rhombohedral Pb3SnSeTe3 [R3m, #160], arsenic replacing tellurium (As_Te) (site 1 of 3), 1 out of 12; r²SCAN+rVV10 (remark: doubtful: the cells may differ in a second way, such as a distortion that only some of them made, so their differences needn't come from the stated change); calculated widest band gap in the vicinity of the Fermi level 0.473 eV
trigonal InSnVBr6 [P312, #149], thallium replacing indium (Tl_In), 1 out of 6; DFT (r2SCAN); total spin magnetic moment of the cell 12 μB; highest spin moment of any atom 2.301 μB
(100) orthorhombic CuGe2P3 surface [Imm2, #44], 7.6 Å thick layer; r²SCAN+rVV10; γ_surf 1.02 J/m^2
KBrF4 [I4/mcm], Se substituting for F, 1 in 16; hybrid DFT (HSE06); calculated widest band gap in the vicinity of the Fermi level 2.090 eV; calculated HOMO-LUMO energy gap ΔE_HL 2.090 eV; total spin magnetic moment of the cell 1 μB; highest spin moment of any atom 0.521 μB
FeNbGe2 [P4/nmm]; PET-OMat-S (machine-learned potential); single-crystal elastic constant C44 77.23 GPa; VRH Poisson's ratio 0.320; polycrystalline P-wave velocity 5.083 km/s; aggregate shear-wave velocity V_S 2.616 km/s; Debye characteristic temperature from elastic data 349.6 K
tetragonal TaNbMo2 [P4/mmm, #123], tungsten replacing tantalum (W_Ta), 1 out of 8; hybrid DFT (HSE06); substitutional energy 0.18 eV
Al12CoNi2 [C2/m]; DFT (r2SCAN); calculated VBM–CBM gap 0.00 eV
rhombohedral Ba4Si5Ge3 [R3, #146]; DFT (PBEsol); formation energy per atom -0.45 eV per atom
V2Ir3Pt3 [P-6m2]; vdW-DF-C09; N(E) within ~0.4 eV of E_F 0.864 states/eV per atom
(100) tetragonal Cs2VF4 surface [I4/mmm, #139], 6.3 Å thick layer; PBEsol+DMFT (remark: not the ground state); largest long-lived d-shell local moment in the paramagnetic state 2.975 μB; largest instantaneous d-shell moment m_inst 3.008 μB
rhombohedral LiRuO3 [R3c, #161]; DFT (PBEsol); lattice constant a 4.993 Å; lattice parameter c 13.13 Å; D_calc 5.484 g/cm³; ⟨d_NN⟩ 1.912 Å; shortest interatomic distance 1.911 Å
hexagonal Y2PdAs2 [P63mc, #186]; SevenNet-0 (machine-learned potential); atomic volume 22.3 Å^3/atom
tetragonal LaIrPtSi2 [P4/nmm, #129]; mBEEF (remark: doubtful: it includes the strain energy of another functional's geometry); formation energy per atom -1.14 eV per atom
orthorhombic Co2PtCu5 [Cmmm, #65], ruthenium replacing cobalt (Ru_Co) (next to 2 Co and 10 Cu), 1 out of 8; DFT (r2SCAN); substitutional energy 0.49 eV
L12 CrPt3, gallium replacing platinum (Ga_Pt), 1 out of 24; HISS; N(E) within ~0.4 eV of E_F 0.420 states/eV per atom; spin polarization near E_F 4.52 %; total spin magnetic moment of the cell 30.86 μB; highest spin moment of any atom 3.493 μB
(100) monoclinic Au4Ag5In surface [C2/m, #12], 7.2 Å thick layer; HSE12; workfunction 4.23 eV